DFT results

r2SCAN+rVV10 predicts that monoclinic Y2Be2[B2O6(OH)](OH)3 in P2_1, No. 4 has a magnetization M of 0.00 μB/atom.